Within r²SCAN-L, the lithium silver oxide LiAgO (space group Cmmm) (remark: doubtful: the cell and its end members may not have kept one structure) is found to have an energy of mixing ΔE_mix (reference states: Li₂O and Ag₂O, both in space group P42/mnm) of -24.39 meV atom⁻¹.
Within PBEsol, the lithium silver oxide LiAg₃O₂ (space group Amm2) (remark: doubtful: the cell and its end members may not have kept one structure) is found to have an energy of mixing ΔE_mix (reference states: Li₂O and Ag₂O, both in space group P42/mnm) of -37.06 meV atom⁻¹.